Calculated properties

Zn3Tm (#62) by r2SCAN -> reflectance (450 nm) 56 %, reflectance (550 nm) 55 %, reflectance (633 nm) 58 %, reflectance (650 nm) 59 %
SnCrF4 (#15) by HSE06 -> theoretical least direct gap 2.86 eV, theoretical band gap with spin-orbit coupling 2.84 eV
AuAgY (#63) by r2SCAN -> bulk modulus 93 GPa
Mn6O7F5 (#8) by r2SCAN+U -> theoretical band gap 1.62 eV
NbAsO4 (#2) by r2SCAN shifted to the HSE06 gap -> refractive index at long wavelengths 2.17, electronic permittivity 4.72, refractive index at 589 nm 2.26, birefringence at long wavelengths 0.136, birefringence at 589 nm 0.171, Abbe number 18
Al2AuRu (#123) by r2SCAN -> permittivity at 633 nm (ε1) -4.7, permittivity at 633 nm (ε2) 14
GaIn6Mg2 (#12) by r2SCAN (remark: metallic, and in good metals electrons carry most of the heat) -> bulk over shear modulus 6.22, longitudinal sound speed 2.97 km/s, transverse sound speed 1.08 km/s, mean sound speed 1.23 km/s, Debye temperature 127 K, minimum lattice thermal conductivity 0.35 W/(m K)
InIr2Si2 (#139) by r2SCAN -> nearest neighbours (Ir–Si) 2.38 Å, nearest neighbours (Ir–In) 2.98 Å
PuCuCsSe3 (#63) by r2SCAN+rVV10 -> energy above hull 0.0 meV/atom, cohesive energy 4.17 eV/atom, density 6.52 g/cm³, formation energy with spin-orbit coupling -1.386 eV/atom
PaGdSr2O6 (#225) by r2SCAN shifted to the HSE06 gap -> refractive index at long wavelengths 1.93, electronic permittivity 3.74, refractive index at 589 nm 1.97, Abbe number 36, onset of direct absorption at 1 per μm 5.32 eV, theoretical onset above band gap 0.93 eV
Sr3Zn2Ge2 (C2/m) by r2SCAN -> interband ε2 (0.5 eV) 20, interband ε2 (0.75 eV) 17, interband ε2 (1 eV) 14, interband ε2 (1.25 eV) 11, interband ε2 (1.5 eV) 13, interband ε2 (2 eV) 15
P2Se (#11) by r2SCAN+rVV10 -> electrons per atom (filled shells, P 3p) 3.2, electrons per atom (filled shells, Se 4p) 4.2, band centre from the valence band top (filled shells, Se 4p) -3.82 eV
Sc3Bi (I4/mmm) by r2SCAN -> permittivity at 633 nm (ε1) 4.0, permittivity at 633 nm (ε2) 17
Ag5Pt (#65) by r2SCAN -> states at Fermi level with spin-orbit coupling 0.25 per eV per atom
Ba2MgV2Si4O14 (P1) by r2SCAN+U shifted to the HSE06 gap -> theoretical onset above band gap 0.02 eV, onset of direct absorption at 10 per μm 2.55 eV, direct absorption at 589 nm 0.00 per μm, efficiency of an ideal solar cell 0.5 μm thick by direct absorption 6.5 %
MnBaN2 (#64) by r2SCAN -> volume 16.1 Å³/atom